DFT results

MACE-MPA-0 (machine-learned potential) run on D022 MoNi3 (remark: without LO-TO splitting) finished: maximum zone-center phonon frequency (no LO-TO splitting) = 237 cm-1
DFT-PBEsol run on PbRuF6 (space group No. 148) finished: net spin moment = 0.25 μB/atom
DFT (r2SCAN) run on BaCaNi (space group No. 11) finished: formation enthalpy = -0.01 eV per atom
MACE-MPA-0 (machine-learned potential) run on MgHg3O4 (space group No. 215) (remark: doubtful: the cell is unstable against strain in DFT) finished: polycrystalline longitudinal sound velocity = 3.569 km/s, transverse elastic wave velocity in the polycrystal = 1.238 km/s, elastic-constant Debye temperature TD = 163.6 K
DFT (LDA) run on CdHg2In3Sb3O3 (space group Cm) (remark: doubtful: the gap is so narrow that the bands may be crossed or inverted) finished: calculated electronic band gap = 0.10 eV
DFT (LDA) run on TaAg2In (space group No. 99) finished: electronic density of states near the Fermi level (within about 0.2 eV) = 0.372 states/eV per atom, average Fermi velocity = 5.791 10⁵ m/s
PBEsol+D3 run on Sr4Sb2O (space group No. 107) (remark: doubtful) finished: C13 = 23.13 GPa, C33 = 88.61 GPa, C44 = 22.47 GPa, VRH Poisson's ratio = 0.239, polycrystalline longitudinal sound velocity = 4.229 km/s, transverse elastic wave velocity in the polycrystal = 2.477 km/s
PET-OMat-S (machine-learned potential) run on LaAgSe2 (space group No. 10) finished: lowest zone-center optical phonon frequency (negative if imaginary) = 50.35 cm-1
DFT (r2SCAN) run on zinc-blende GaAs, +0.75% shear strain between [110] and [001] finished: mean nearest-neighbor separation = 2.450 Å, shortest As–X distance (X in the first shell) = 2.450 Å, first-shell As bond distance (max.) = 2.458 Å
HISS run on Zn3Al (space group No. 187) finished: lowest zone-center optical phonon frequency (negative if imaginary) = 45.50 cm-1
DFT-PBEsol run on Ba4CaSe5 (space group No. 166) finished: elastic-constant Debye temperature TD = 225.8 K
MACE-MPA-0 (machine-learned potential) run on W2IrNi (space group Pmm2) finished: average volume per atom = 14.3 Å3/atom